Simulation summary

chlorinated α-Al2O3 (0001), terminal Cl at 5.1 nm⁻², bridging OH at 5.1 nm⁻², surface Al atom (bonded to 3 O and Cl, and to O of the adsorbate; 1.9 Å below the adsorbate-free surface's top heavy atom; one of 2 alike) beside the adsorbed product of the step O-H* + Ti(OiPr)4 → O-Ti(OiPr)3* + iPrOH, at a coverage of 0.73/nm²; PBEsol ΔSCF on r2SCAN+rVV10 geometries (remark: its lab check passed, but had no case like this; its calibration, in a metal, may not carry over; the product may have lower forms); binding energy E_b of the aluminum 2p3/2 level with respect to the vacuum level of the surface without adsorbates (calibrated to one measured line) 81.22 eV
F-covered AlN(0001) (3 F per 4 topmost Al), Al atom (bonded to 2 C and Cl, and to F of the surface) of intact adsorbed AlMe2Cl, at a coverage of 1.00/nm²; r2SCAN ΔSCF on r2SCAN+rVV10 geometries (remark: its lab check passed, but had no case like this; the slab has an unscreened polarization field; the slab's own field lowers the top's lines by roughly 0.55 eV against the substrate's; its calibration, in a metal, may not carry over; at best metastable, as a reacted form is lower; a bond of the surface opens); binding energy E_b of the aluminum 2p3/2 level with respect to the vacuum level of the surface without adsorbates (calibrated to one measured line) 81.17 eV